r²SCAN predicts that a (201) slab of intermetallic SrCaPb (space group No. 62) has a surface energy of 0.70 J/m².
r²SCAN+rVV10 gives the (111) surface of Cs2AgSbBr6 double perovskite (space group Fm-3m) a surface energy of 0.23 J/m².
r²SCAN gives the (10-12) surface of Ti2TlC (space group P63/mmc) a surface energy of 1.92 J/m².
r²SCAN gives a (011) slab of huttonite (thorium orthosilicate) a surface energy of 0.79 J/m².
r²SCAN gives the (100) surface of Fe4AlSi3 (space group P4/mmm) (no spin) a surface energy of 2.42 J/m².
r²SCAN predicts that a (110) slab of cubic strontium chloride has a surface energy of 0.30 J/m².
r²SCAN predicts that the (122) surface of ScHf5Si4 (space group Amm2) has a surface energy of 2.00 J/m².
r²SCAN gives a (01-15) slab of Y2Ir3Si (yttrium iridium silicide) (space group No. 166) a surface energy of 1.76 J/m².
r²SCAN gives a (113) slab of Mg4SSe2Te (space group No. 115) a surface energy of 0.60 J/m².
r²SCAN predicts that a (20-21) slab of calcium pyroniobate (space group No. 162) has a surface energy of 0.57 J/m².
r²SCAN gives a (111) slab of Tl2Mn2O7 (thallium manganese oxide) (space group No. 227) a surface energy of 1.16 J/m².
r²SCAN+rVV10 gives a (100) slab of cubic germanium monotelluride a surface energy of 0.36 J/m².